## thermal atomic layer deposition of MoSi<sub>2</sub> from MoCl<sub>4</sub> followed by Si<sub>3</sub>H<sub>8</sub> on the Mo/Si-terminated (110) surface of tetragonal MoSi<sub>2</sub>, doses: 10 Pa for 2 s then 100 Pa for 10 s, with 5 s purges
a mean-field microkinetic model on RPBE//rev-vdW-DF2 (worse than guessing on published processes) results
remark: this model missed its lab check; no growth of MoSi2; that may be false, as this functional puts deposition too far uphill
net areal density of Mo atoms added per cycle at 100 °C: 0.00 atoms/nm²
net areal density of Si atoms added per cycle at 100 °C: 0.00 atoms/nm²

## thermal atomic layer deposition of Mo2N from MoF5 followed by (CH3)2NNH2 on the Mo/N-terminated (001) surface of β-Mo2N, doses: 10 Pa for 2 s then 100 Pa for 10 s, with 5 s purges
a mean-field microkinetic model on rev-vdW-DF2 (worse than guessing on published processes) results
remark: this model missed its lab check; the model lacks some of a nitride's states, so a lack of growth may be false; growth from the precursor alone may be false; no growth of Mo2N, with solid C favoured; that may be false, as this functional puts deposition too far uphill
net areal density of Mo atoms added per cycle at 400 °C: 0.00 atoms/nm²
net areal density of N atoms added per cycle at 400 °C: 0.00 atoms/nm²

## Mo growth on Mo(111) by thermal ALD, half-cycle A: MoO<sub>2</sub>Br<sub>2</sub>, half-cycle B: NH<sub>3</sub>, doses: 10 Pa for 2 s then 100 Pa for 10 s, with 5 s purges
a mean-field microkinetic model on RPBE//rev-vdW-DF2 (worse than guessing on published processes) results
remark: this model missed its lab check; a real surface may go on oxidising; saturation is unsure, as dense layers rebuild the surface; no growth of Mo; that may be false, as this functional puts deposition too far uphill
net areal density of Mo atoms added per cycle at 100 °C: 0.00 atoms/nm²
net areal density of Mo atoms added per cycle at 200 °C: 0.00 atoms/nm²
net areal density of Mo atoms added per cycle at 300 °C: 0.00 atoms/nm²
net areal density of Mo atoms added per cycle at 400 °C: -0.028 atoms/nm²